Simulation summary

compound  symmetry  system  functional  formation energy [eV/atom]
CaSc2O4  Pnma, no. 62  -  r2SCAN  -3.7
Sc2SnS4  Cmcm, no. 63  -  r2SCAN  -1.7
TlAsF6  R-3m, no. 166  -  r2SCAN  -2.3
Cs24Sn7Sb2Te23  P1, no. 1  nonmagnetic calculation  HSEsol  -0.9
BaRh8Ga6Bi2  P4/mmm, no. 123  -  r2SCAN  -0.7
MgV2F12  P-3, no. 147  -  r2SCAN+U+rVV10  -3.0
KNa3Ga4Te8  P2, no. 3  -  r2SCAN+rVV10  -0.7
PbCdTeO6  P312, no. 149  -  r2SCAN+rVV10  -1.2